DFT results

Mo replacing Al in sapphire (Al$_{2}$O$_{3}$) (net magnetization 3 μB (q = 0), 2 μB (q = -1)) was studied in DD-r2SCAN, where its E(-1/0) - E$_{VBM}$ equals 7.86 eV and its E$_{CBM}$ - E(-1/0) equals 2.29 eV.
C on O's site next to Si on Hf's site in monoclinic HfO2 (space group P21/c) (on the O site with 4 Hf neighbours at a mean 2.20 Å, net spin 1 μB at charge +1 and 0 μB at charge 0) was studied in HISS (remark: it has rearranged away from the named sites; one charge is never the lowest (negative U); this method missed its lab check), where its E(0/+1) - E$_{VBM}$ equals 4.28 eV and its E$_{CBM}$ - E(0/+1) equals 2.29 eV.
Within DD-r2SCAN, the Si-F pair (Si$_\text{C}$–F$_\text{i}$) in 4H-SiC (most stable geometry for each charge state) (remark: its two charges lie on unlike sites or axes; not checked against measurements) is found to have an E(-1/+1) - E$_{VBM}$ of 1.68 eV, a pressure derivative of the (+1/-1) level position above the valence-band maximum of 5 meV/GPa and a rate of change with pressure of E$_{C}$ − E$_{T}$ for the (+1/-1) level of -2 meV/GPa.
Within HSE06 hybrid DFT, Sr replacing Mg in cubic Zn$_{3}$MgSe$_{4}$ (space group P$\bar{4}$3m, No. 215) (ordered phase of the alloy) (remark: a charge may not be stable; the host's gap may be too narrow) is found to have an E(0/+2) - E$_{VBM}$ of 0.02 eV and an E$_{CBM}$ - E(0/+2) of 2.62 eV.
OH$_{2}$_Se defect in free-standing single-layer 2H-WSe$_{2}$ was studied in rev-vdW-DF2 (remark: the same atoms are lower as another defect; such values missed their lab check), where its E(0/+1) - E$_{VBM}$ equals 0.11 eV, its E$_{CBM}$ - E(0/+1) equals 1.49 eV and its absolute (+1/0) transition level (vacuum level = 0) equals -5.21 eV.
Within HSE06 hybrid DFT, substitutional Re in diamond (C) (net magnetization 2 μB (q = +1), 1 μB (q = 0)) is found to have an E(0/+1) - E$_{VBM}$ of 1.55 eV and an E$_{CBM}$ - E(0/+1) of 3.75 eV.
Within HSE06 hybrid DFT, Hf substituting for Pt in free-standing monolayer 1T-PtSe$_{2}$ (remark: such values missed their lab check) is found to have an E(0/+1) - E$_{VBM}$ of -0.14 eV, an E$_{CBM}$ - E(0/+1) of 2.12 eV, an absolute (+1/0) transition level (vacuum level = 0) of -6.27 eV, an E(-1/0) - E$_{VBM}$ of 2.13 eV, an E$_{CBM}$ - E(-1/0) of -0.15 eV and an absolute (0/-1) transition level (vacuum level = 0) of -4.00 eV.
Ca replacing Al in alpha-AlF$_{3}$ (space group R$\bar{3}$c, No. 167) was studied in DD-RSH-CAM (remark: the host's gap may be too wide; this method missed its lab check), where its E(-1/0) - E$_{VBM}$ equals 4.55 eV and its E$_{CBM}$ - E(-1/0) equals 10.97 eV.
Within DD-PBE0 on r2SCAN geometries, an La atom inserted into amorphous GeO$_{2}$ (ensemble mean over amorphous models, lowest-energy site in each) (remark: not checked against measurements; a learned potential made the glass) is found to have an E(+1/+3) - E$_{VBM}$ of 3.89 eV.
K replacing Pb in galena (PbS) was studied in DD-RSH-CAM + a hydrogenic model with r2SCAN's band mass (remark: spin-orbit coupling matters here, and is left out; this method missed its lab check), where its E(-1/0) - E$_{VBM}$ equals 0.00 eV and its E$_{CBM}$ - E(-1/0) equals 0.59 eV.
Within DD-r2SCAN, the Al-Se pair (Al$_\text{Si}$–Se$_\text{Si}$) in c-Si (most stable geometry for each charge state) is found to have an E(0/+1) - E$_{VBM}$ of 0.82 eV, a pressure derivative of the (+1/0) level position above the valence-band maximum of -3 meV/GPa and a rate of change with pressure of E$_{C}$ − E$_{T}$ for the (+1/0) level of -14 meV/GPa.
The Zr-Li pair (Zr$_\text{Si}$–Li$_\text{i}$) in α-quartz SiO$_{2}$ (space group P3$_{2}$21, No. 154) (net magnetization 1 μB (q = 0), 0 μB (q = -1)) was studied in DD-r2SCAN, where its E(-1/0) - E$_{VBM}$ equals 8.47 eV and its E$_{CBM}$ - E(-1/0) equals 2.11 eV.
Within r2SCAN with HSE06 band edges, a Ta interstitial in rhombohedral perovskite AlLaO$_{3}$ (remark: a lower state may be missing; the guest may have taken a host atom's site; spin-orbit coupling matters here, and is left out; less sure for a partly filled d or f shell; r2SCAN misplaces the host's 4f levels; an unsure finite-size correction; the host's gap may be too narrow) is found to have an E(+4/+5) - E$_{VBM}$ of 3.27 eV and an E$_{CBM}$ - E(+4/+5) of 2.05 eV.
Within DD-RSH-CAM, interstitial W in MgAl2O4 spinel (space group Fd-3m) (remark: a lower state may be missing; spin-orbit coupling matters here, and is left out; less sure for a partly filled d or f shell; a charge may not be stable; the host's gap may be too wide; this method missed its lab check) is found to have an E(-1/0) - E$_{VBM}$ of 7.90 eV, an E$_{CBM}$ - E(-1/0) of 1.34 eV, an E(-2/-1) - E$_{VBM}$ of 8.09 eV and an E$_{CBM}$ - E(-2/-1) of 1.14 eV.
Within DD-RSH-CAM, Li replacing Zr in ZrHfO$_{4}$ (space group P$\bar{1}$, No. 2) (ordered phase of the alloy) is found to have an E(-3/-1) - E$_{VBM}$ of 2.43 eV and an E$_{CBM}$ - E(-3/-1) of 4.10 eV.
The Sc-vacancy pair (Sc$_\text{Al}$–V$_\text{Al}$) in w-AlN (total spin moment of 1 μB in the -2 charge state and 0 μB in the -3 charge state, with a metastable structure in the -2 charge state) was studied in DD-r2SCAN, where its E(-3/-2) - E$_{VBM}$ equals 3.33 eV and its E$_{CBM}$ - E(-3/-2) equals 3.32 eV.
Within DD-RSH-CAM, interstitial Au in Aurivillius-phase SrBi2Ta2O9 (space group Cmc21) (remark: a lower state may be missing; spin-orbit coupling matters here, and is left out; less sure for a partly filled d or f shell; an unsure finite-size correction; this method missed its lab check) is found to have an E(+3/+5) - E$_{VBM}$ of 1.25 eV and an E$_{CBM}$ - E(+3/+5) of 3.18 eV.
NH$_{3}$_S defect in free-standing single-layer 2H-WS$_{2}$ was studied in rev-vdW-DF2 (remark: the same atoms are lower as another defect; such values missed their lab check), where its E(0/+1) - E$_{VBM}$ equals 0.01 eV, its E$_{CBM}$ - E(0/+1) equals 1.85 eV, its absolute (+1/0) transition level (vacuum level = 0) equals -5.92 eV, its E(-1/0) - E$_{VBM}$ equals 1.79 eV, its E$_{CBM}$ - E(-1/0) equals 0.07 eV and its absolute (0/-1) transition level (vacuum level = 0) equals -4.14 eV.
Within HSE06 hybrid DFT, a Pt interstitial in cubic Al$_{3}$InAs$_{4}$ (space group P$\bar{4}$3m, No. 215) (ordered phase of the alloy) (remark: a lower state may be missing; spin-orbit coupling matters here, and is left out; less sure for a partly filled d or f shell; a charge may not be stable; this method missed its lab check) is found to have an E(-1/0) - E$_{VBM}$ of 2.11 eV and an E$_{CBM}$ - E(-1/0) of 0.04 eV.
Zn replacing Ti in cubic TiSrO$_{3}$ was studied in DD-RSH-CAM, where its E(-2/0) - E$_{VBM}$ equals 1.24 eV and its E$_{CBM}$ - E(-2/0) equals 3.03 eV.
Ge on Si's site next to interstitial H in β-Si3N4 (space group P63/m) (net spin 0 μB at charge +1 and 1 μB at charge 0) was studied in DD-r2SCAN (remark: it has rearranged away from the named sites; one charge is never the lowest (negative U)), where its E(0/+1) - E$_{VBM}$ equals 4.21 eV and its E$_{CBM}$ - E(0/+1) equals 2.74 eV.
Gd on Cd's site in zinc-blende CdTe (space group F-43m) was studied in HSE06 + a hydrogenic model with r2SCAN's band mass (remark: spin-orbit coupling matters here, and is left out; this method missed its lab check; 4f levels left out), where its E(0/+1) - E$_{VBM}$ equals 1.56 eV and its E$_{CBM}$ - E(0/+1) equals 0.01 eV.
Within r2SCAN meta-GGA, Pt on Mg's site in MgO (space group Fm-3m) (net spin 1 μB at charge +1 and 2 μB at charge 0) (remark: this method missed its lab check) is found to have an E(0/+1) - E$_{VBM}$ of 2.56 eV and an E$_{CBM}$ - E(0/+1) of 3.13 eV.
Within HSE06 hybrid DFT, W replacing Zr in monoclinic ZrO$_{2}$ (remark: spin-orbit coupling matters here, and is left out; less sure for a partly filled d or f shell; a charge may not be stable; the host's gap may be too narrow) is found to have an E(-4/-3) - E$_{VBM}$ of 5.23 eV and an E$_{CBM}$ - E(-4/-3) of 0.05 eV.
Within DD-r2SCAN, Ge on Y's site in cubic Y2O3 (space group Ia-3) (on the Y site with 6 O neighbours at a mean 2.28 Å, net spin 0 μB at charge +1 and 1 μB at charge 0) (remark: one charge is never the lowest (negative U)) is found to have an E(0/+1) - E$_{VBM}$ of 5.02 eV and an E$_{CBM}$ - E(0/+1) of 1.79 eV.
Within DD-RSH-CAM, Nb replacing Dy in C-type Dy$_{2}$O$_{3}$ (Wyckoff 8a site, 6-fold coordinated by O, mean neighbour distance 2.28 Å) (remark: less sure for a partly filled d or f shell; a charge may not be stable; the host's gap may be too wide) is found to have an E(-2/-1) - E$_{VBM}$ of 6.59 eV and an E$_{CBM}$ - E(-2/-1) of 0.13 eV.
Within PBEsol on r2SCAN geometries, an Ru atom inserted into amorphous Sc$_{2}$O$_{3}$ (ensemble mean over amorphous models, lowest-energy site in each) (remark: not checked against measurements; a learned potential made the glass) is found to have an E(+3/+4) - E$_{VBM}$ of 1.12 eV, an E(+2/+3) - E$_{VBM}$ of 1.61 eV, an E(+1/+2) - E$_{VBM}$ of 1.93 eV, an E(0/+1) - E$_{VBM}$ of 2.40 eV and an E(-1/0) - E$_{VBM}$ of 3.33 eV.
Ni replacing Hf in hafnon (HfSiO$_{4}$) was studied in DD-RSH-CAM (remark: less sure for a partly filled d or f shell; this method missed its lab check), where its E(+1/+2) - E$_{VBM}$ equals 1.23 eV, its E$_{CBM}$ - E(+1/+2) equals 7.66 eV, its E(-1/+1) - E$_{VBM}$ equals 2.09 eV, its E$_{CBM}$ - E(-1/+1) equals 6.80 eV, its E(-2/-1) - E$_{VBM}$ equals 2.30 eV and its E$_{CBM}$ - E(-2/-1) equals 6.59 eV.
Within HSE06 hybrid DFT, Ag replacing Zn in zinc-blende ZnSe (net magnetization 1 μB (q = 0), 0 μB (q = -1)) is found to have an E(-1/0) - E$_{VBM}$ of 0.39 eV and an E$_{CBM}$ - E(-1/0) of 2.03 eV. In experiments on ZnSe (F-43m), the defect level above the valence band is 430 meV (for Ag, acceptor) and the defect level above the valence band is 431 meV, or 0.431 eV (for Ag, acceptor).
Within DD-RSH-CAM, Be replacing W in monoclinic WO$_{3}$ (space group P2$_{1}$/c, No. 14) (remark: the carriers may be the host's own; a charge may not be stable) is found to have an E(+1/+2) - E$_{VBM}$ of 0.80 eV and an E$_{CBM}$ - E(+1/+2) of 3.06 eV.
An Ar interstitial in tetragonal ZnMgSe$_{2}$ (space group P$\bar{4}$m2, No. 115) (ordered phase of the alloy) was studied in HSE06 hybrid DFT (remark: the carriers may be the host's own; a lower state may be missing; the host's gap may be too narrow; this method missed its lab check), where its E(0/+2) - E$_{VBM}$ equals 0.75 eV and its E$_{CBM}$ - E(0/+2) equals 2.19 eV.
Within dielectric-dependent range-separated hybrid r2SCAN, an adatom of Cl on free-standing monolayer BiOCl (remark: the same atoms are lower as another defect; such values missed their lab check) is found to have an E(0/+1) - E$_{VBM}$ of 0.89 eV, an E$_{CBM}$ - E(0/+1) of 4.04 eV and an absolute (+1/0) transition level (vacuum level = 0) of -7.92 eV.